## La4CoBi2 in I4/mmm, (100) surface, 12.4 Å film
SOGGA results
work function φ: 2.88 eV

## CaSnF6 in Fm-3m, (001) surface, 4.2 Å film
WC results
E_vac − E_VBM: 8.58 eV

## In10AlGaP12 in Cm
PBEsol results
hole effective mass (harmonic mean over directions): 0.157 m_0
In₅AlP₆–In₅GaP₆ mixing energy (Pm endmembers as reference): 0.147 meV per atom

## BaCuO₆I in P312, substitutional S impurity at the O site, 16.7% S-doped
HSE06 results
computed widest gap in the density of states around EF: 1.945 eV
computed E_gap (HOMO-LUMO): 1.860 eV
total magnetization of the cell: 2 μB
maximum spin magnetic moment on a single atom: 0.961 μB

## Mn₂FeGa in P4/mmm, neutral Mn-on-Fe antisite, 32-atom host supercell
PBEsol results
average outward movement of the atoms coordinating the defect site: -0.002 Å
largest displacement magnitude among host-lattice atoms: 0.004 Å

## Mo₃AsP₂ in R32
SCAN results
remark: doubtful: it includes the strain energy of another functional's geometry
formation enthalpy: -0.50 eV per atom

## A15 Ti₃Ir, substitutional Zn impurity at the Ir site, 1 of 8 replaced
r²SCAN results
density of states within about 0.4 eV of the Fermi energy: 1.231 states/eV per atom

## Ti₂NbNi₃Cu₃Al₃ in Imm2
HSE06 results
density of states within about 0.4 eV of the Fermi energy: 0.225 states/eV per atom
TiNiCuAl–NbNiCuAl mixing energy (F4̄3m endmembers as reference): -19.34 meV per atom

## ordered InP₀.₇₅Sb₀.₂₅ in R3m, (112̄0)-oriented surface, 6.4 Å thick film
SCAN+rVV10 results
remark: doubtful: it includes the strain energy of another functional's geometry
surface formation energy: 0.70 J/m^2

## YHf2Rh3 in P4/mmm
PET-OMat-S (machine-learned potential) results
VRH shear modulus G: 41.48 GPa
polycrystalline Young's modulus (Hill): 113.1 GPa
C11: 176.6 GPa
C12: 126.6 GPa
C13: 105.2 GPa
C33: 216.2 GPa

## LiAgGa₂S₄ in I4̄, substitutional Au impurity at the Ag site, 1 of 4 replaced
vdW-DF-C09 results
remark: doubtful: it includes the strain energy of another functional's geometry
energy of substitution: 0.69 eV

## cubic BN
LDA results
computed widest gap in the density of states around EF: 4.346 eV
computed E_gap (HOMO-LUMO): 4.346 eV
measured: band gap = 6.4 eV (cubic)

## ZrCuGe in Pnma, Sc substituting for Zr, 1 in 8
r²SCAN results
density of states within about 0.4 eV of the Fermi energy: 0.414 states/eV per atom

## Zr₅Ti₂N₇ in I4/mmm, substitutional Nb impurity at the Ti site, 25% Nb-doped
r2SCAN+SOC results
density of states within about 0.4 eV of the Fermi energy: 0.387 states/eV per atom

## Pb₄CdSTe₄ in R3̄m, (112̄0)-oriented surface, 4.4 Å thick film
PET-OMAD-S (machine-learned potential) results
surface formation energy: 0.20 J/m^2

## MgY3O in R-3m
PBEsol results
density of states within about 0.4 eV of the Fermi energy: 0.740 states/eV per atom